[PBE] A15 Mo3Pt (space group Pm-3n) (remark: doubtful): density of states within about 0.2 eV of the Fermi level = 0.945 states/eV per atom